| Compound | Symmetry | Case | Method | Remark | Result |
|---|---|---|---|---|---|
| Ta2CrMn3 | R-3m, no. 166 | - | DFT (PBEsol) | - | volume per atom 12.9 Å³/atom |
| InGa6P7 | R3m, no. 160 | - | AM05 | doubtful: it includes the strain energy of another functional's geometry | formation energy from the elements -0.37 eV atom⁻¹ |
| BaAl2Se2Te2 | Cccm, no. 66 | - | PET-OMAD-S (machine-learned potential) | - | formation energy from the elements -1.05 eV atom⁻¹ |
| BeCdSn2SbAs3 | Cm, no. 8 | -3.6% biaxial strain in the (001) plane | SevenNet-0 (machine-learned potential) | - | lowest zone-center optical phonon frequency (negative if imaginary) 38.90 1/cm |
| Na2PbCdCl6 | R3 | +1% uniaxial strain along [1-100] | DFT (r2SCAN) | - | unit-cell edge length a 7.036 Å; c-axis lattice parameter 18.79 Å; density ρ 3.601 g cm⁻³; mean nearest-neighbor separation 2.691 Å; d_min(Na–first shell) 2.734 Å; longest Na–X distance (X = first-shell neighbor) 2.882 Å |
| PbSc2GeO6 | R3, no. 146 | on the lattice of PbSc2SnO6 | HISS | - | calculated smallest direct gap 4.062 eV |
| SnGe7Si4 | P1 | - | DFT (r2SCAN) | - | unit-cell edge length a 6.937 Å; cell length b 6.937 Å; c-axis lattice parameter 6.937 Å; density ρ 4.505 g cm⁻³; mean nearest-neighbor separation 2.413 Å |
| BaPdGa3 | I4mm | - | LAK | - | volume per atom 23.3 Å³/atom |